First-principles data

Ti (P6/mmm), Ga substituting for Ti (11-fold site), 1 in 36 by DFT (r2SCAN) => ΔE_sub -0.74 eV
Zn₇Ga₃ (P-1), neutral Zn vacancy (site 3 of 4), 30-atom cell, Ga-rich by hybrid DFT (HSE06) (remark: doubtful: it includes the strain energy of another functional's geometry) => defect formation energy 0.26 eV
strontium diiodide (Pbca), substitutional Cl on the I site (3-fold site), 1 in 16 by DFT (r2SCAN) => ΔE_sub -0.86 eV
CeRu₄P₁₂ (Im-3), neutral P-on-Ru antisite defect, 34-atom cell, from the pure elements by DFT-PBEsol => defect formation energy 3.90 eV
HfNiGe₂(1 0 0) surface (P4/nmm), 9.5 Å film by BLYP (remark: doubtful: it includes the strain energy of another functional's geometry) => E_surf 0.99 J/m^2
MnRu₂As (Fm-3m), substitutional Fe on the Ru site, 1 in 16 by DFT-PBEsol => a-axis length 5.941 Å, mean dopant–neighbour distance over the 8 closest atoms 2.510 Å, ΔV_atom/V_atom -0.865 %
CaZn₂P₂ (P-3m1), substitutional Te on the P site, 1 in 12 by optB88-vdW => calculated widest gap in the density of states around E_F 0.899 eV, calculated gap between the highest occupied and lowest unoccupied levels 0.000 eV
NaFe₂BiO₆ (R3) by DFT (LDA) (remark: doubtful: the moment doesn't fit the electron count, so bands are partly filled on this k-mesh) => maximum local spin moment 3.253 μB